DFT results

Formula, Space group, Case, Functional, Result
iron antimonate, "I41md, #109", "under biaxial strain of +2.4% in the (001) plane, other dimensions fixed", r2SCAN meta-GGA, largest single-site spin moment (m_max) 4.033 μ_B; strain energy 15.97 meV/atom; mean in-plane stress (negative in compression) 9.005 GPa
CdCrF6, "R-3, #148", -, HISS, largest single-site spin moment (m_max) 1.729 μ_B
Fe2I5Br, "Cm, #8", -, r²SCAN+rVV10, largest single-site spin moment (m_max) 3.857 μ_B
Li2ReCl6, "P-31m, #162", with the lattice vectors of Li2ReBr6, DFT-LDA, largest single-site spin moment (m_max) 1.720 μ_B; GH 4.22 GPa; VRH Young's modulus 9.14 GPa; second-order elastic constant C11 28.09 GPa; second-order elastic constant C12 4.44 GPa; second-order elastic constant C13 -1.79 GPa
schreibersite (Fe2NiP), -, -, DFT (PBE), largest single-site spin moment (m_max) 2.270 μ_B
BaLa2FeS5, "I4/mcm, #140", ferromagnetic (101) planes stacked antiferromagnetically, vdW-DF, largest single-site spin moment (m_max) 3.103 μ_B
TlNiAlF6, "P312, #149", "(0001) biaxial strain, ε = +1.2%", RS-DDH, largest single-site spin moment (m_max) 1.820 μ_B
Fe2Mg2OTe3, "P-4m2, #115", +−+− spin arrangement, DFT (PBEsol), largest single-site spin moment (m_max) 2.759 μ_B; total energy with respect to the ferromagnetically initialised state -172.2 meV per Fe atom; electronic density of states near the Fermi level (within about 0.4 eV) 0.807 states/eV per atom
Li2MnSiSe4, "I-42m, #121", "(001) biaxial strain, ε = +1.5%", AM05, largest single-site spin moment (m_max) 4.249 μ_B
Ni4SnSiO8, "F-43m, #216", ferromagnetic alignment, r2SCAN meta-GGA, largest single-site spin moment (m_max) 1.657 μ_B
Ba3Fe3Si2TaO14, P321, spins 120° order, DFT (PBEsol), largest single-site spin moment (m_max) 3.859 μ_B; total energy with respect to the ferromagnetically initialised state -63.96 meV per Fe atom
V2Sn3Se10, "C2/m, #12", -, HSE06+D3(BJ), largest single-site spin moment (m_max) 1.407 μ_B